Calculated properties

1. (111)-oriented bixbyite In2O3 fluorinated to 3.4 bridging F per nm² and then covered with 4.5 adsorbed HF per nm², 1.78 nm² supercell: r2SCAN+rVV10 (remark: a rebuilt layer, which a real surface needn't reach; from a provisional projection) mean ICOHP of the intact back bonds to F, O before the modification (surface In bonded to 1 F of the added atoms) -3.24 eV, mean ICOHP of the intact back bonds to F, O after the modification (surface In bonded to 1 F of the added atoms) -3.43 eV
2. HF-exposed fluorinated α-Al2O3(0001) (starting surface 15.3 bridging F/nm², HF uptake 4.4 per nm²), 1.37 nm² supercell: r2SCAN+rVV10 (remark: a rebuilt layer, which a real surface needn't reach; from a provisional projection) mean ICOHP of the intact back bonds to F, O before the modification (surface Al bonded to 1 F of the added atoms) -4.71 eV, mean ICOHP of the intact back bonds to F, O after the modification (surface Al bonded to 1 F of the added atoms) -5.04 eV
3. rearranged fluorinated wurtzite ZnO(10-10) with surface F, after 3.0 O/nm² are each replaced by 2 F, 1.34 nm² supercell: r2SCAN+rVV10 (remark: a rebuilt layer, which a real surface needn't reach; from a provisional projection) mean ICOHP of the intact back bonds to F, O before the modification (surface Zn bonded to 1 F of the added atoms) -1.71 eV, mean ICOHP of the intact back bonds to F, O after the modification (surface Zn bonded to 1 F of the added atoms) -1.80 eV
4. F-modified m-HfO2(001) with 7.6 nm⁻² bridge-bonded F, after 2:1 F-for-O substitution of 1.9 O nm⁻², 1.05 nm² supercell: r2SCAN+rVV10 (remark: from a provisional projection; the starting surface has a lower form) mean ICOHP of the intact back bonds to F, O before the modification (surface Hf bonded to 1 F of the added atoms) -3.95 eV, mean ICOHP of the intact back bonds to F, O after the modification (surface Hf bonded to 1 F of the added atoms) -4.50 eV
5. rearranged, fluorinated (-111) surface of monoclinic ZrO2 with fluorine on it, after adsorbing 4.5 molecules of HF per square nanometer, 1.33 nm² supercell: r2SCAN+rVV10 (remark: a rebuilt layer, which a real surface needn't reach; from a provisional projection) mean ICOHP of the intact back bonds to F, O before the modification (surface Zr bonded to 1 F of the added atoms) -3.83 eV, mean ICOHP of the intact back bonds to F, O after the modification (surface Zr bonded to 1 F of the added atoms) -3.70 eV
6. fluorinated β-Ga2O3(010) (rearranged, terminal + bridging F) with 5.8 HF/nm² adsorbed, 1.37 nm² supercell: r2SCAN+rVV10 (remark: a rebuilt layer, which a real surface needn't reach; from a provisional projection) mean ICOHP of the intact back bonds to F, O before the modification (surface Ga bonded to 1 F of the added atoms) -4.40 eV, mean ICOHP of the intact back bonds to F, O after the modification (surface Ga bonded to 1 F of the added atoms) -4.70 eV